crystal; symmetry; system; method; ionization potential [eV]
Pb3Sn2SeTe4(100); Imm2; 8.9 Å film; DFT (LDA); 4.68